compound; symmetry; case; method; remark; result
BCl₂(NH₃) → BCl(NH₃) + Cl (gas phase); -; -; ωB97M-V//ωB97X-D3(BJ); not checked against measurements; dissociation energy at 0 K 4.24 eV
HfF4(100); -; reaction Hf(CF3COO)3* + F* → Hf vacancy + HfF(CF3COO)3(g) at a top Hf atom (originally bonded to 6 F), 1.52 nm² cell; rev-vdW-DF2//r2SCAN+rVV10; not checked against measurements; energy change on desorption of the etch product 3.99 eV
[Cu(C₄H₅NO₄)(H₂O)₃](aq); -; "octahedral, doublet, ligand bound by 1 amine N and 2 carboxyl O; ligand, in any protonation state: iminodiacetate"; ωB97M-V/SMD//B3LYP-D4 with no outer waters; -; "Wiberg bond index between Cu and the carboxyl O of the ligand 0.21; Cu–N(amine) Wiberg bond index 0.25; lowest Wiberg index between copper and an aqua ligand 0.05; largest Cu–O(water) Wiberg bond index 0.15"
wurtzite ZnO; P63mc; -; rev-vdW-DF2; "not checked against measurements; has imaginary modes"; harmonic formation enthalpy at 298 K relative to solid Zn and gaseous O₂ at 1 bar -1.539 eV per atom
ionizing collision of an electron with a free SeHCl molecule producing SeCl + H⁺ + 2e; -; -; CCSD(T)//ωB97X-D3(BJ); not checked against measurements; minimum energy thermochemically required for the reaction at 0 K 16.62 eV
sapphire (Al₂O₃); -; point defect As_{Al}, defects of charge +2 at 1×10²⁰ cm⁻³, 300 K, single-mode relaxation time approximation, no scattering by free electrons or holes; r2SCAN + T-matrix and Boltzmann transport; "this method missed its lab check on dopants that give free carriers; the defect's scattering is probably a little low"; "frequency below which phonons contribute 50% of κL 4.2 THz; Λph at 50% cumulative κph 58 nm"
2L GaS in the parallel AbbA BccB structure; -; stacking sequence read from the bottom up, capital letters denote anions; rev-vdW-DF2 with spin-orbit coupling; not checked against measurements; "VB maximum position w.r.t. the vacuum above the slab (at 0.17 of the Γ→K segment) -6.145 eV; contribution of layer 1 from the bottom to the valence band maximum 49 %; contribution of layer 2 from the bottom to the valence band maximum 51 %; Γ-valley conduction band edge Ec relative to the vacuum level on the upper side -4.104 eV; CBM weight on layer 1 from the bottom 51 %; CBM weight on layer 2 from the bottom 49 %"
magnesium and tungsten co-doped ZrO₂, monoclinic P21/c polymorph, 3.12% and 3.12% of cation sites respectively; -; zero external stress, random alloy modelled by one Zr₃₀MgWO₆₄ SQS; DFT-HSE06; not checked against measurements; direction-averaged optical permittivity 4.53
In-Zn-O in the amorphous phase (In:Zn at. ratio 1:5); -; "Zn atom (bonded to 5 O; to 4 O without the defect; 2.44 Å from the defect) at interstitial H (charge +1; as a hydroxyl; nearest metals Zn at 2.4 Å, Zn at 2.4 Å, Zn at 2.4 Å, Zn at 2.5 Å and Zn at 2.5 Å)"; DFT-r2SCAN; "not checked against measurements; a learned potential made the glass; without the cell's charged background, about 0.2 eV higher per unit of positive charge; with the core hole its sign may differ"; "initial-state contribution to the Zn 1s binding energy shift from the average over Zn atoms in the defect-free film 0.30 eV; initial-state chemical shift of the Zn 1s XPS binding energy from the same atom's defect-free value 0.04 eV"
the gas-phase dissociative electron attachment e⁻ + P(OH)2 → P(OH) + OH⁻; -; -; r2SCAN-D4//ωB97X-D3(BJ); not checked against measurements; minimum energy thermochemically required for the reaction at 0 K 2.36 eV
a-Si₃N₄ with 4.3 NH₂/nm² and 4.3 NH/nm²; -; reaction N-H* + Mo(NtBu)2(NMe2)2 → N-Mo(NtBu)2(NMe2)* + HNMe2 (Mo(NtBu)2(NMe2)2 = bis(tert-butylimido)bis(dimethylamido)molybdenum), 2.33 nm² surface unit cell; HSE06-D3(BJ)//r2SCAN+rVV10; "not checked against measurements; its edge-sharing tetrahedra may be unusually reactive; one patch of a glass that a learned potential made; the gaseous product is hardly bound there; the slab has a lower form"; ΔEr for forming the adsorbed products from the non-interacting reactants -0.84 eV
gas-phase reaction TaEt2 → TaEt + Et; -; -; r2SCAN-D4//PBE0-D3(BJ); -; bond-breaking enthalpy at 298 K 296.4 kJ mol⁻¹